Q: What does r²SCAN+rVV10 give for monoclinic (P21/c) ZrO2 with Ba on 3.12% of the cation sites and W on 3.12% of the cation sites (stress-free, one quasi-random Zr30BaWO64 cell)?
A: The ECN(Ba) is 6.7, the mean Ba bond length is 2.484 Å, the ECN(Zr) is 6.7, the mean Zr bond length is 2.143 Å, the ECN(W) is 6.3 and the mean W bond length is 1.975 Å.